First-principles data

When [Hf(C2H3O2)(OH)3(H2O)2](aq) (distorted octahedral, singlet, ligand bound by 1 carboxyl O; ligand, in any protonation state: acetate) is calculated with ωB97M-V/SMD//B3LYP-D4 with no outer waters, the Hf–ligand Wiberg bond order (carboxyl O donor) is 0.49, the min. Hf–O(hydroxo) Wiberg bond order (WBO) is 0.83, the maximum hafnium–hydroxide bond order (Wiberg) is 0.86, the WBI_min(Hf–OH2) is 0.28 and the max. WBI(Hf–OH2) is 0.33.